First-principles data

With r²SCAN, we obtain for LaAu2AlSn in P4/nmm a minimum gold–aluminum bond distance d_min of 2.58 Å, a minimum gold–tin bond distance d_min of 2.68 Å and a minimum lanthanum–tin bond distance d_min of 3.42 Å.